DFT results

GW (G0W0 from r²SCAN) gives CsMg3ZnPAs2 (space group Pmm2, no. 25) (-1% biaxial strain in the (010) plane) an optical absorption threshold at 10 per micron of 3.167 eV, an optical reflectivity at a wavelength of 589 nm of 24.48 %, a n at 589 nm of 2.958, an imaginary refractive index (589 nm) of 0.043, a n at 193 nm of 1.466 and an imaginary refractive index (193 nm) of 2.337. r²SCAN+D3(BJ) predicts that VW3S3Se5 (space group P3m1, no. 156) has an average DOS within approximately ±0.4 eV of the Fermi level of 0.182 states/eV per atom, a spin polarization near EF of -18.64 % and a highest spin magnetic moment among all atomic sites of 1.070 μB. rVV10 predicts that C6H12Se2 (space group P-1) (remark: doubtful) has an orientationally averaged effective hole mass (harmonic average) of 3.698 m_0. DFT (PBEsol) gives NbCrW (space group P-4m2, no. 115) a formation energy of 0.07 eV atom⁻¹. HSE06 hybrid DFT gives Mg3P2 (magnesium phosphide) (space group C2/m, no. 12) (-1.6% biaxial strain in the (001) plane) a computed minimum vertical band gap of 2.630 eV, a strain-induced change in total energy of 4.404 meV/atom and a ⟨σ∥⟩ (tension positive) of -2.274 GPa. When unstrained Mg3P2 (Ia-3) is measured, the band gap is 1.6 eV (approximate value). PBEsol+SOC predicts that FeCoPt (space group P6_3/mmc, no. 194) (at 3 GPa) has an average DOS within approximately ±0.2 eV of the Fermi level of 0.548 states/eV per atom, a highest spin magnetic moment among all atomic sites of 2.748 μB and a maximum on-site orbital magnetic moment (absolute value) of 0.093 μB. EAM (force field) predicts that FeCoPt2Ni2 (space group P-6m2, no. 187) (at 6 GPa) has a cell volume per atom of 11.5 Å³ per atom. rev-vdW-DF2 gives HfRuI6 (space group P-31m, no. 162) a cell volume per atom of 35.8 Å³ per atom. HSE06+D3 gives IAtCl2 (space group P-1, no. 2) (at 1.5 GPa) a lattice parameter a of 5.350 Å, a unit-cell parameter b of 5.654 Å, a unit-cell parameter c of 9.119 Å, a ρ of 5.141 g/cm^3, a nearest-neighbor distance averaged over all atoms of 2.553 Å and a minimum distance from I to its nearest neighbors of 2.429 Å. DFT (PBEsol) gives ordered Cs2CaCl2I0.5Br1.5 (space group Amm2, no. 38) (-0.5% uniaxial strain along [010]) a computed minimum vertical band gap of 4.419 eV. rev-vdW-DF2 gives BNH5F (space group Cmc2_1, no. 36) (remark: doubtful: two programs disagree under rev-vdW-DF2) a cell volume per atom of 8.0 Å³ per atom. HSE06 hybrid DFT predicts that Ti3Nb3Ir2 (space group Pmm2, no. 25) (remark: without LO-TO splitting) has a highest phonon wavenumber at q = 0 (without LO–TO splitting) of 341 cm-1. MACE-MPA-0 (machine-learned potential) predicts that Ti5WPt4 (space group P4/mmm, no. 123) has a lowest q = 0 optical phonon frequency ν_opt (minus sign if imaginary) of 45.79 cm-1. DFT (PBEsol) predicts that Zr4P3O (space group Cmmm, no. 65) has an average DOS within approximately ±0.2 eV of the Fermi level of 0.516 states/eV per atom. DFT-LDA gives ordered In0.5Ga0.25Al0.25P (space group R3m, no. 160) (+1.6% biaxial strain in the (0001) plane) a computed bandgap energy of 0.68 eV. In experiments on unstrained In0.5Ga0.25Al0.25P (alloy, F-43m), the band gap is 2.25 eV (disordered alloy, at direct-indirect crossover composition). DFT (PBEsol) predicts that Mo3VS8 (space group P-6m2, no. 187) (+1.5% biaxial strain in the (0001) plane) has a net magnetization of 0.06 μ_B/atom.